DFT results

formula  theory  remark  reaction energy with each species adsorbed separately [eV]
Rh(C2H4)2* fragmentation step giving Rh(C2H4)* + C2H4* on a RhAl(110) slab with an Al/Rh mixed termination  rev-vdW-DF2  this method puts whole depositions too far uphill  0.02